DFT results

1. the gas-phase reaction MoCl5 + cyclo[NHSiH2NHSiH2] → Mo(cyclo[NSiH2NHSiH2])Cl4 + HCl, second reactant: a molecular model of a silazane ring of two Si; surface modeled: silicon nitride: ωB97X-D3(BJ) (remark: a structure keeps a stray imaginary mode) reacting H-N bond distance in reactant 2 1.00 angstrom, Mayer bond order of the second reactant's reacting hydrogen–nitrogen bond 0.96
2. the product complex of the gas-phase protolysis Ti(N(CH3)2)4 + N2H4 → Ti(N(CH3)2)3(NH2NH) + HN(CH3)2, singlet: ωB97X-D3(BJ) distance between the H and N atoms that become bonded in the reaction 1.02 angstrom, MBO of the H–N bond that forms in the reaction 0.93
3. gas-phase reaction CH3C(O)OH + Si(NH2)4 → NH3 + Si(NH2)3(OC(O)(CH3)), second reactant: a molecular model of an amino group; surface modeled: silicon nitride: ωB97X-D3(BJ) r(H–N) for the bond formed in the first product 1.01 angstrom, Mayer bond order (MBO) of the newly formed H–N bond in the first product 1.00, new Si–O bond length in the second product 1.70 angstrom, Si-O Mayer BO (bond formed, product 2) 1.00, Hirshfeld charge of the silicon atom in the second product 0.50 e
4. the transition state of the gas-phase reaction C6H5NH2 + cyclo[OSiH2OSiH2OSiH2] → C6H5NHSiH2OSiH2OSiH2OH, singlet path; second reactant: a molecular model of a siloxane ring of three Si; surface modeled: silica: ωB97X-D3(BJ) H-N distance (breaking bond) 1.09 angstrom, H-N Mayer bond order (breaking bond) 0.75, Si-O distance (breaking bond) 2.42 angstrom, Si-O Mayer bond order (breaking bond) 0.25, length of the forming H–O bond 1.47 angstrom, Mayer bond order (MBO) of the H–O bond being formed 0.22
5. transition structure for the gas-phase conversion of C6H5NH2 and Si(NH2)4 into NH3 and Si(NH2)3(NHC6H5), singlet path; second reactant: a molecular model of an amino group; surface modeled: silicon nitride: ωB97X-D3(BJ) H-N distance (breaking bond) 1.42 angstrom, H-N Mayer bond order (breaking bond) 0.31, Si-N distance (breaking bond) 1.88 angstrom, Si-N Mayer bond order (breaking bond) 0.79, length of the forming H–N bond 1.18 angstrom, Mayer bond order (MBO) of the H–N bond being formed 0.61
6. saddle point for the gas-phase SiH3N(CH3)2 + HCOOH → SiH3OCHO + HN(CH3)2 protonolysis reaction, singlet path: ωB97X-D3(BJ) length of the forming H–N bond 1.25 angstrom, Mayer bond order (MBO) of the H–N bond being formed 0.50
7. reactant complex of the gas-phase reaction Si(CH3)2(N(CH3)2)2 + SiH3OH → Si(CH3)2(OSiH3)(N(CH3)2) + HN(CH3)2, singlet; second reactant: a molecular model of a lone silanol, in its smallest model; surface modeled: silica: ωB97X-D3(BJ) distance between the H and N atoms that become bonded in the reaction 1.77 angstrom, MBO of the H–N bond that forms in the reaction 0.09
8. reactant complex of the gas-phase reaction Ti(N(CH3)2)4 + Si(OH)(NH2)3 → Ti(OSi(NH2)3)(N(CH3)2)3 + HN(CH3)2, singlet; second reactant: a molecular model of a silanol on nitride; surface modeled: silicon nitride: ωB97X-D3(BJ) distance between the H and N atoms that become bonded in the reaction 1.90 angstrom, MBO of the H–N bond that forms in the reaction 0.06